Computed values

| Crystal | Symmetry | Functional | Remark | Enthalpy of mixing ΔH_mix from the P-3m1 end members Rb4IrCuC4 and Cs4IrCuC4 [meV atom⁻¹] |
|---|---|---|---|---|
| Cs2Rb2IrCuC4 | #156 | HSE03 | doubtful: it includes the strain energy of another functional's geometry | 4.860 |